DFT results

We ran r²SCAN on substitutional Zn on the Au site (Zn_Au) in Hf-Au-In compound HfAuIn (space group No. 63) (1 in 10) and found that its unit-cell edge length a is 3.438 Å, its unit-cell edge length b is 22.01 Å, its length of lattice vector c is 3.410 Å, its average bond length at the dopant site (8 nearest neighbors) is 2.936 Å and its relative change in volume per atom is -0.166 %.

When substitutional Ge on the O site (Ge_O) in copper oxide (CuO) (space group No. 131) (25% Ge) is calculated with MS2, the density of states within about 0.4 eV of the Fermi energy is 0.146 states/eV per atom.

When the Pt-Zn-Cd-Al compound Pt4Zn2CdAl (space group No. 38) is calculated with r²SCAN, the mean interatomic distance between cadmium and its 12 nearest neighbouring atoms is 2.786 Å.

We ran HSE12s on the (001) facet of yttrium ruthenium phosphide (YRu4P2) (space group No. 136) (9.4 Å film) and found that its density of states within about 0.2 eV of the Fermi energy is 0.713 states/eV per atom.

We ran r2SCAN+D3(BJ)-ATM on a neutral Zn vacancy in ZrCu4Zn (space group F-43m) (24-atom cell) and found that its density of states within about 0.4 eV of the Fermi energy is 0.457 states/eV per atom.

When the Nb-Cr compound Nb3Cr (space group No. 225) is calculated with r2SCAN-L, the density of states within about 0.4 eV of the Fermi energy is 1.258 states/eV per atom.

When a neutral Ga vacancy in Ba2RhPdGa (space group P4/nmm) (30-atom cell, from the pure elements) is calculated with PBEsol, the formation energy E_f is 2.3 eV.

When the Cu-Pd compound Cu2Pd5 (space group No. 12) is calculated with LDA, the density of states within about 0.4 eV of the Fermi energy is 1.224 states/eV per atom.